First-principles data

compound & case & theory & remark & result \\
\hline
the reaction Ir(acac)(CO)2* → Ir(CO)2* + acac* on Ir(111) precovered with 5.0 O per nm² & 1.61 nm² cell, acac: acetylacetonate & optB88-vdW//rev-vdW-DF2 & the same calculation in rev-vdW-DF2 missed its lab check on clean surfaces' barriers; only an estimate, as no saddle converged & barrier height from the adsorbed reactant to the transition state 1.04 eV; TS energy vs. gas-phase reactant -1.49 eV; transition-state energy relative to that on the clean surface, both referenced to the gas phase 0.29 eV \\
the reaction cyclo[C(CH2)CHCHCHCH]* → cyclo[C(CH)CHCHCHCH]* + H* on Si-terminated HfSi(210) (axes b < c < a) & - & RPBE//rev-vdW-DF2 & - & barrier height from the adsorbed reactant to the transition state 1.33 eV; TS energy vs. gas-phase reactant 0.12 eV \\
AlClF$_2$_ads → AlClF_ads + F_ads on aluminum-terminated NiAl(100) & - & optB88-vdW//rev-vdW-DF2 & the same calculation in rev-vdW-DF2 missed its lab check & barrier height from the adsorbed reactant to the transition state 0.41 eV; TS energy vs. gas-phase reactant -2.39 eV \\
the reaction MoO(CH2CHCH2)* → MoO* + CH2CHCH2* on Mo(111) & - & RPBE//rev-vdW-DF2 & DFT didn't follow the whole path & barrier height from the adsorbed reactant to the transition state 0.47 eV \\